copper (space group Fm-3m, cubic), Ni_Cu-O_i pair, cell with 108 lattice sites, defect–defect distance 4.03 Å, 1 bridging host atom, O 6-fold coordinated to Cu | PBEsol on rescaled r2SCAN geometries (remark: not checked against measurements) | binding energy Eb (positive values indicate an attractive interaction): -0.008 eV